Simulation summary

With DFT (LDA), we obtain for SnPtSe4 in C2/m an average DOS within approximately ±0.2 eV of the Fermi level of 0.156 states/eV per atom.